{"compound": "AsH3 on the Ru(0001) surface covered by one monolayer of H occupying fcc threefold hollows", "system": "molecular adsorption, coverage 0.99 nm⁻²", "method": "r²SCAN+rVV10", "shortest As-Ru bond length between adsorbate and surface [Å]": 2.51, "largest-magnitude change in As-H bond length on adsorption (signed) [Å]": -0.009}